Co in P6_3/mmc, #194, Si on Co's site at the prismatic ⟨a⟩ edge dislocation, Burgers vector b = 1/3⟨11-20⟩, dislocation line ∥ [0001], glide plane (1-100), defect spacing along the line 8.2 Å by RPBE (remark: the same calculation in r2SCAN missed its lab check in other metals) → binding energy to the dislocation (positive = attractive) 0.25 eV
Hf(NEt2)4 adsorbed on TiN(111), with a full layer of NH in the places of the next N, coverage 0.68 per nm², intact by r2SCAN+rVV10 (remark: an idealized termination) → adsorption-induced deformation energy of the surface 0.02 eV, molecular deformation energy on adsorption 0.09 eV, adsorbate-slab interaction energy, excluding deformation energies -1.17 eV, nonlocal dispersion contribution to the adsorption energy -0.95 eV
the gas-phase dissociative electron attachment e⁻ + Hf(CH2Ph)Cl3 → Hf(CH2Ph)Cl2⁻ (rearranged) + Cl by r2SCAN-D4//ωB97X-D3(BJ) (remark: not checked against measurements) → thermochemical threshold at 0 K 3.53 eV
single iron adatom on suspended monolayer MoS2 (1H polytype) without defects by HSE06+rVV10 on r2SCAN+rVV10 geometries (remark: the same calculation in r2SCAN+rVV10 missed its lab check) → binding strength at the deepest site, measured from the isolated atom (positive if bound) 1.04 eV, energy of the transition state for crossing the sheet, with the free atom as zero 1.13 eV
amorphous oxide with a metal composition of In:Ga:Zn = 5:1:6, In atom (bonded to 5 O and 1 H; to 6 O without the defect; 2.08 Å from the defect) at an O vacancy holding two H (charge 0; as two H on metals; the missing O was bonded to 3 In; nearest metals In at 2.0 Å, In at 2.4 Å, In at 2.5 Å, In at 2.6 Å and In at 3.1 Å) by r²SCAN (remark: not checked against measurements; a learned potential made the glass; includes a lasting rearrangement of the glass; with the core hole its sign may differ) → initial-state ΔBE(In 1s) vs. the In mean in the defect-free film 0.01 eV, initial-state chemical shift of the In 1s XPS binding energy from the same atom's defect-free value 0.30 eV
transition state in the aqueous cleavage of the Ge-Ge bond of GeH2(GeH3)-GeH3 (a cluster model of germanium) by two HF, 3 further explicit waters, etchant at 1 mol/L, its parts already together, direct path with no adduct; at this point: Ge-F forms, Ge-Ge breaks and 5 H transfers by B3LYP-D4/C-PCM → Ge–Ge(leaving group) distance 3.442 Å, imaginary frequency (absolute value) 395 cm-1, forming Ge–F bond distance 1.867 Å, entering group–reaction centre–leaving group angle 167 deg
InGaZnO4 (amorphous, low density, 5.24 g/cm³), Zn atom (bonded to 4 O; 3.33 Å from the defect) at interstitial H (charge -1; as H on metal; nearest metals In at 1.8 Å, In at 2.9 Å, Zn at 3.3 Å, In at 3.4 Å and Zn at 3.5 Å) by HSE06 on r2SCAN geometries (remark: such values missed their lab check; a learned potential made the glass; usually not the lowest form at this charge) → ⁶⁷Zn quadrupole coupling C_Q (eQV_zz/h) 20.5 MHz
[Zn(H2O)6]²⁺(aq) + CH4N2S(aq) ⇌ [Zn(CH4N2S)(H2O)5]²⁺(aq) + H2O, ligand, in any protonation state: thiourea by LC-ωPBE-D3(BJ)/SMD//B3LYP-D4 with no outer waters (remark: the same calculation in ωB97M-V/SMD missed its lab check; the method's mean absolute error on like measurements is 8.8 log units) → log10 K_assoc at T = 25 °C 0.8
surface reaction NH3* + O* ⟶ NH2* + OH* on the Al/Rh-terminated RhAl(110) slab by r2SCAN+rVV10//rev-vdW-DF2 (remark: the same calculation in rev-vdW-DF2 missed its lab check) → transition-state energy relative to the separately adsorbed reactants 0.89 eV
Ru(dmbd)(CO) adsorbed on Ru(10-11), dmbd: 2,3-dimethylbutadiene by RPBE//rev-vdW-DF2 (remark: the same calculation in rev-vdW-DF2 missed its lab check) → E_f (vs. Ru(s), CH4(g), H2O(g), H2(g)) 7.43 eV
wurtzite Al0.67Sc0.33N(0001) capacitor with short-circuited W(110) electrodes, film thickness: 8 cation planes, alloy order: zigzag minority-cation chains, electrodes: bcc W strained to the film, interfaces: abrupt, single domain by r2SCAN+rVV10 (remark: not checked against measurements) → out-of-plane polarization at the film center normalized to the bulk value 103 %
gas-phase reaction SiH2I2 → SiHI + HI by ωB97M-V//PBE0-D3(BJ) (remark: not checked against measurements) → ΔH_298K of reaction 246.5 kJ/mol
Ir/Al(111) (single adatom), with any surface reaction taken into account by r2SCAN+rVV10 (remark: this method missed its lab check; it reacts with the surface, and a lower structure may well be missing) → energy gain on adsorption of an isolated atom, E(slab) + E(free atom) − E(adatom/slab) 6.72 eV
gas-phase dissociation Zn(allyl)Cl → Zn(allyl) + Cl by PBE0-D3(BJ)//ωB97X-D3(BJ) (remark: not checked against measurements) → bond dissociation energy D_0 4.46 eV
amorphous In-Ga oxide (In:Ga = 3:1), O atom (bonded to 3 In and 1 Ga; 3.83 Å from the defect) at interstitial H (charge +1; as a hydroxyl; nearest metals In at 2.8 Å, Ga at 2.9 Å, In at 2.9 Å, In at 3.1 Å and In at 3.1 Å) by r²SCAN (remark: such values missed their lab check; a learned potential made the glass; includes a lasting rearrangement of the glass) → NQCC C_Q for ¹⁷O -2.32 MHz, η_Q 0.82
zinc-blende InP in F-43m, #216, Ir replacing In by DD-RSH-CAM → maximum stable charge state 2 e, lower limit of the stable charge states -1 e